Simulation summary

zinc incorporated on the nickel sublattice at the Σ5 (310) symmetric tilt grain boundary about [001] in CsCl-type NiAl, with 1.29 solute atoms per square nanometre; r2SCAN (remark: not checked against measurements); segregation energy at the most favorable site relative to the corresponding bulk NiAl site, negative if segregating: -0.64 eV